Simulation summary

(2×1)-reconstructed silicon (100) surface with one bromine atom bonded to each dimer atom, one impact of a neutral 25 eV Br atom, normal incidence, aimed 0.1 Å from the highest Si atom, on a line passing 0.77 Å from an Br 2.1 Å above the top and 0.10 Å from an Si at the top, slab at 0 K, depths below the host's highest atom, negative above it
functional: r2SCAN molecular dynamics
remark: one trajectory, not a mean
gain in potential energy (at 47.8 fs): 2.85 eV
gain in potential energy (at 63.9 fs): 2.45 eV
gain in potential energy (at 160.2 fs): 14.23 eV
gain in potential energy (at 285.5 fs): 11.55 eV
gain in potential energy (at 369.5 fs): 11.99 eV
gain in potential energy (at 495.2 fs): 10.85 eV

Ruddlesden-Popper Sr4Ti3O10 with 2 La for Sr and 2 Sc for Ti in 2 formula units, lowest arrangement found, stress-free, space group P1, the ideal Ruddlesden-Popper cell's axes a ≤ b, single domain at 0 K and fixed strain
functional: r2SCAN+rVV10 with PBEsol's Born charges and ε∞
remark: this method missed its lab check; the Ruddlesden-Popper cell can't hold tilts that may lower it; the cell is polar, so this may be a frozen ferroelectric's response
permittivity between fields of ±1 MV/cm (along a): 78.4
polarization induced by 1 MV/cm (along a, in the stiffer sense): 5.75 μC/cm²
energy density stored at 1 MV/cm (along a, in the stiffer sense): 2.58 J/cm³
polarization induced by 1 MV/cm (along a, in the softer sense): 7.95 μC/cm²
energy density stored at 1 MV/cm (along a, in the softer sense): 3.48 J/cm³

rhombohedral AlLaO3, Si_O
functional: DD-RSH-CAM
remark: r2SCAN misplaces the host's 4f levels; the host's gap may be too wide
transition level above valence band (+4/+2): 4.15 eV
transition level below conduction band (+4/+2): 2.27 eV
transition level above valence band (+2/0): 4.41 eV
transition level below conduction band (+2/0): 2.01 eV

Si on C's site near the interface of Al2O3 on 4H-SiC(0001), 0.5 Å into the 4H-SiC from interface 2, the C face, (000-1), of 4H-SiC against Al2O3, at a site bonded to 1 O + 3 Si, Fermi level at the VBM of 4H-SiC, against Si and graphite
functional: HISS
remark: one site in one model; not checked against measurements
formation energy (charge +2): -0.08 eV
formation energy (charge 0): 0.90 eV

OH-covered monoclinic HfO2(-111) (2.3 terminal OH nm⁻², 2.3 bridging OH nm⁻²), band of the antisymmetric Si-Cl stretch of Cl bonded to Si (2 modes per cell) at the reacting site after the step O-H* + Si2Cl6 → O-Si(SiCl3)Cl2* + HCl (SiCl3 = trichlorosilyl), simulation cell of 1.3 nm²
functional: GGA-PBEsol
remark: such values missed their lab check in r2SCAN+rVV10; the product may have lower forms
harmonic wavenumber (intensity-weighted mean): 561 cm-1

extra molybdenum atom in compacted amorphous SiO2, most stable site in each amorphous cell, cell-averaged
functional: DD-PBE0 on r2SCAN geometries
remark: not checked against measurements; the glass is a bond-switching model
transition level above valence band (+3/+2): 3.41 eV
transition level above valence band (+2/+1): 5.22 eV
transition level above valence band (+1/0): 6.18 eV

wurtzite AlN with Hf on 2.08% of the cation sites and C on 2.08% of the anion sites, stress-free, one quasi-random Al47HfCN47 cell, uniform polarization reversal through the layered hexagonal structure
functional: r2SCAN+rVV10
remark: this method missed its lab check; real films switch at far lower fields
intrinsic coercive field from the path's steepest slope (forward): 30.1 MV/cm
intrinsic coercive field from the path's steepest slope (backward): 29.3 MV/cm

the reaction HCOOH* → COOH* + H* on Ir(111) precovered with 7.8 CO per nm², 1.03 nm² cell
functional: harmonic transition-state theory on RPBE//rev-vdW-DF2
remark: the layer rearranges into a higher form than its reference, and a lower one may exist; any barrier to entering the layer is left out; the saddle is mainly another motion than the bond's breaking
log10 of the reaction probability per collision from the gas (300 °C, if the layer doesn't block it): -18.1

pristine CoSi2(111) terminated by a complete Si–Co–Si triple layer, surface Co atom (bonded to 7 Si, and to Si of the adsorbate; 0.5 Å below the adsorbate-free surface's top heavy atom) beside intact adsorbed SiH3, θ = 0.91 nm⁻²
functional: PBEsol ΔSCF on r2SCAN+rVV10 geometries
remark: its lab check passed, but had no case like this; its calibration, in a metal, may not carry over
core-level Co 2p3/2 binding energy (from the Fermi level, calibrated to one measured line): 778.73 eV

rock-salt CTa [Fm-3m, cubic], Nb_Ta
functional: GGA-PBEsol
remark: not checked against measurements
change in formation energy at a hydrostatic volume change of -1.5%: 5 meV
change in formation energy at a hydrostatic volume change of +1.5%: -6 meV
change in formation energy at -2% biaxial strain in the (001) plane: 9 meV
change in formation energy at +2% biaxial strain in the (001) plane: -15 meV
change in formation energy at -1% strain under uniaxial stress along [100]: 2 meV
change in formation energy at +1% strain under uniaxial stress along [100]: -3 meV

sapphire (Al2O3), (C_Al–Y_Al) defect complex, charge +2, spin 1/2, about C1 symmetry, nucleus: O with 4 Al at 1.88 to 2.05 Å, 2.34 Å from the atom with the most spin
functional: HSE
isotropic ¹⁷O hyperfine coupling a: -37.1 MHz
axial ¹⁷O hyperfine coupling b (A∥ = a + 2b): -38.8 MHz
quadrupole coupling eQVzz/h of ¹⁷O: -1.95 MHz
field-gradient asymmetry η: 0.57
net spin on the atom (in its Voronoi cell): 0.226 electrons
net s spin on the atom (in its PAW sphere): 0.006 electrons

near-interface O interstitial in the m-HfO2(001)/a-SiO2 stack, 2.3 Å into the monoclinic HfO2 from interface 2, bonded to 3 Hf at charge 0, bonded to 3 Hf at charge -2
functional: r²SCAN
remark: one site in one model; the defect moves or rebonds away from this site; its depth differs with its charge; the same calculation in HSE06 missed its lab check
transition level above valence band of monoclinic HfO2 (0/-2): 1.31 eV

gaseous La(OEt)3, name: triethoxolanthanum
functional: binary-encounter-Bethe (BEB) theory on G0W0 levels//ωB97X-D3(BJ)
remark: not checked against measurements
peak total electron-impact ionization cross section: 30.3 Å²
electron energy at the peak of the ionization cross section: 76 eV

tetragonal GeO2, Ti_i, ground-state configuration along the migration path
functional: r²SCAN
remark: not checked against measurements
relaxation volume (charge +2, Fermi level at the valence band top): 27.1 Å³
relaxation volume (charge +2, Fermi level at the conduction band bottom): 43.6 Å³

C_3≡C• centre near the SiO2/diamond(111) interface, 0.9 Å into the diamond from interface 2
functional: HSE
remark: one site in one model; this method failed its lab check on Si and SiC
transition level above valence band of diamond (0/-1): 3.19 eV

gaseous BCl2(hmds), name: (bis(trimethylsilyl)amino)dichloroborane
functional: B2GP-PLYP-D3(BJ)//ωB97X-D3(BJ)
remark: not checked against measurements; the ion is at best metastable; a dipole-bound anion wouldn't show in this basis
adiabatic electron affinity: -0.01 eV